At the r2SCAN+rVV10 on rescaled r2SCAN geometries level, boron trapped by the carbon vacancy in orthorhombic Mo2C (#60) (relative to the defect-free crystal, B adjacent to 6 Mo, B2H6 as B source and H2 as by-product, pure C as reservoir for the removed C) (remark: not checked against measurements) shows a heat of solution without zero-point correction of 0.02 eV and a ZPE-corrected solution energy (ZPE from r2SCAN) of -0.30 eV.
According to RPBE on r2SCAN geometries, Co(Ru) in tetragonal Ru2Al3 (#139) (element-rich limits at μi = μi(pure element) or where a vacancy formation energy reaches zero, other compounds neglected) (remark: not checked against measurements) has a Co impurity formation energy in the Ru-rich limit, referenced to bulk Co of 0.51 eV and a Co impurity formation energy in the Al-rich limit, referenced to bulk Co of -1.17 eV.
At the r2SCAN level, La(Ni) in trigonal Ni2Al3 (#164) (remark: not checked against measurements) shows a La impurity formation energy, referenced to bulk La and bulk Ni of 3.14 eV.
According to r2SCAN+rVV10 on rescaled r2SCAN geometries, the Br–vacancy complex in cubic Cu (#225) (Br adjacent to 12 Cu, relative to the vacancy-free host and Br2 gas) (remark: not checked against measurements) has a heat of solution without zero-point correction of 2.12 eV and a ZPE-corrected solution energy (ZPE from r2SCAN) of 2.13 eV.
According to RPBE on r2SCAN geometries, Bi(Si) in tetragonal MoSi2 (#139) (element-rich limits at μi = μi(pure element) or where a vacancy formation energy reaches zero, other compounds neglected) (remark: not checked against measurements; may not be converged with the cell's size) has a Bi impurity formation energy in the Mo-rich limit, referenced to bulk Bi of 3.28 eV and a Bi impurity formation energy in the Si-rich limit, referenced to bulk Bi of 3.97 eV.
At the RPBE on r2SCAN geometries level, Na on Ta's site in TiTaN2 (I41/amd) (an ordered alloy) (remark: not checked against measurements) shows a Na impurity formation energy, referenced to bulk Na and bulk Ta of 0.51 eV.
According to PBEsol on r2SCAN geometries, Rh(i) in hexagonal Ta2AlC (#194) (remark: not checked against measurements) has a heat of solution of Rh from bulk rhodium of 0.33 eV.
At the PBEsol on r2SCAN geometries level, Si(i) in cubic ZrC (#225) (remark: not checked against measurements) shows a heat of solution of Si from bulk silicon of 4.81 eV.
According to PBEsol on r2SCAN geometries, substitutional vanadium on the titanium site in orthorhombic TiSi2 (#70) (remark: not checked against measurements) has a V impurity formation energy, referenced to bulk V and bulk Ti of 0.30 eV.
At the PBEsol on r2SCAN geometries level, Bi(Nb) in hexagonal NbB2 (#191) (remark: not checked against measurements) shows a Bi impurity formation energy, referenced to bulk Bi and bulk Nb of 8.46 eV.
At the PBE0-D3(BJ) on r2SCAN+rVV10 geometries level, one HF molecule in GeO2 (amorphous) (energetically preferred site in one glass model, centered 2.4 Å from the nearest atom of the unperturbed network, closest approach H–O at 1.45 Å) (remark: not checked against measurements; a learned potential made the glass) shows an E(host + dissolved gas) − E(host) − E(free gas) of -0.55 eV.
At the RPBE on r2SCAN geometries level, Os(Mo) in cubic Mo3Al (#223) (element-rich limits at μi = μi(pure element) or where a vacancy formation energy reaches zero, other compounds neglected) (remark: not checked against measurements) shows an Os impurity formation energy in the Mo-rich limit, referenced to bulk Os of 0.25 eV and an Os impurity formation energy in the Al-rich limit, referenced to bulk Os of -0.06 eV.
At the r2SCAN level, Ti(Si) in cubic RuSi (#221) (remark: not checked against measurements) shows a Ti impurity formation energy, referenced to bulk Ti and bulk Si of -1.10 eV.
According to PBEsol on r2SCAN geometries, interstitially incorporated Li in amorphous Cu50Ta50 (starting positions at the largest voids, after relaxation, mean over sites) (remark: not checked against measurements; a learned potential made the glass) has an insertion energy relative to bulk Li of 0.57 eV and a solution energy at the easiest hop's saddle against bulk Li of 1.48 eV.
At the HSE06 on r2SCAN geometries level, interstitially incorporated Rh in amorphous ZrO2 (charge state +3, EF at midgap, averaged over the lowest-energy site of each cell) (remark: not checked against measurements; a learned potential made the glass) shows an incorporation energy relative to an isolated Rh atom of -3.51 eV.
At the optB86b-vdW on r2SCAN geometries level, Ir(C) in cubic HfC (#225) (element-rich limits at μi = μi(pure element) or where a vacancy formation energy reaches zero, other compounds neglected) (remark: not checked against measurements) shows an Ir impurity formation energy in the Hf-rich limit, referenced to bulk Ir of 4.09 eV and an Ir impurity formation energy in the C-rich limit, referenced to bulk Ir of 5.51 eV.
According to PBEsol on r2SCAN geometries, Li on Pd's site in Pd2Si (P-62m) (the lowest of the inequivalent sites) (remark: not checked against measurements) has a Li impurity formation energy, referenced to bulk Li and bulk Pd of 0.03 eV.
According to r2SCAN, La on Nb's site in Nb (Im-3m) (remark: not checked against measurements) has a heat of solution of La from bulk lanthanum of 1.81 eV.
At the PBEsol on r2SCAN geometries level, Os(C) in tetragonal Ti2CN (#141) (ordered alloy) (remark: not checked against measurements) shows a dissolution energy of Os with bulk Os and diamond as reference states of 7.88 eV.
According to r2SCAN, Cr(Ti) in tetragonal TiAl3 (#139) (element-rich limits at μi = μi(pure element) or where a vacancy formation energy reaches zero, other compounds neglected) (remark: not checked against measurements) has a Cr impurity formation energy in the Ti-rich limit, referenced to bulk Cr of 1.31 eV and a Cr impurity formation energy in the Al-rich limit, referenced to bulk Cr of -0.44 eV.
According to r2SCAN, W(Al) in cubic IrAl (#221) (remark: not checked against measurements; the ideal crystal is unstable in this method; may not be converged with the cell's size) has a W impurity formation energy, referenced to bulk W and bulk Al of 4.40 eV.
At the r2SCAN+rVV10 on rescaled r2SCAN geometries level, carbon trapped by the nitrogen vacancy in hexagonal TaN (#189) (relative to the defect-free crystal, C adjacent to 5 Ta, CH4 as C source and H2 as by-product, pure N as reservoir for the removed N) (remark: not checked against measurements) shows a heat of solution without zero-point correction of 2.63 eV and a ZPE-corrected solution energy (ZPE from r2SCAN) of 2.09 eV.
At the PBEsol on rescaled r2SCAN geometries level, S(i) in hexagonal Ti (#194) (most stable position, S coordination: 6 Ti, S source: S2(g)) (remark: not checked against measurements) shows a heat of solution without zero-point correction of -2.75 eV and a ZPE-corrected solution energy (ZPE from r2SCAN) of -2.70 eV.
According to optB86b-vdW on r2SCAN geometries, Zr(Si) in cubic Ni3Si (#221) (element-rich limits at μi = μi(pure element) or where a vacancy formation energy reaches zero, other compounds neglected) (remark: not checked against measurements) has a Zr impurity formation energy in the Ni-rich limit, referenced to bulk Zr of -1.21 eV and a Zr impurity formation energy in the Si-rich limit, referenced to bulk Zr of 0.59 eV.